Calculated properties

| formula | symmetry | method | ν_H | isotropic aggregate V_P [km s⁻¹] | aggregate shear-wave velocity V_S [km s⁻¹] | Debye temperature Θ_D from the average sound velocity [K] | experimental value |
|---|---|---|---|---|---|---|---|
| rock-salt YTe | Fm-3m | DFT (r2SCAN) | 0.335 | 4.014 | 2.000 | 216.7 | - |
| Ti6In2Se | #225 | DFT-PBEsol | 0.318 | 5.324 | 2.751 | 347.8 | - |
| A15 Ta3Pt | - | PET-OMAD-S (machine-learned potential) | 0.309 | 4.431 | 2.329 | 302.4 | - |
| PdSbF6 | #225 | DFT-PBEsol | 0.389 | 4.734 | 2.019 | 259.5 | - |
| Sr2NiSbO6 | Fm-3m | PET-OMAD-S (machine-learned potential) | 0.264 | 6.546 | 3.706 | 536.5 | - |
| PdTl2Br6 | #225 | DFT-PBEsol | 0.329 | 2.255 | 1.138 | 124.2 | - |
| CsRbNbVN4 | #216 | BEEF-vdW | 0.338 | 5.787 | 2.860 | 350.7 | - |
| Fe9S8 | Fm-3m | SevenNet-l3i5 (machine-learned potential) | 0.467 | 5.661 | 1.400 | 197.3 | - |
| molybdenum | - | DFT (r2SCAN) | 0.303 | 6.548 | 3.484 | 463.4 | Poisson's ratio = 0.32 (isotropic), longitudinal speed of sound = 6250 m/s (298 K), transverse speed of sound = 3350 m/s (298 K), Debye temperature = 450 K (calorimetric, low-temperature limit) |
| Pd2Ni6N | Fm-3m | DFT-PBEsol | 0.367 | 5.624 | 2.576 | 390.5 | - |
| Ca6Mg2N | #225 | DFT-PBEsol | 0.292 | 4.982 | 2.698 | 290.1 | - |
| MgFeIr2 | #225 | DFT-PBEsol | 0.297 | 4.987 | 2.678 | 371.9 | - |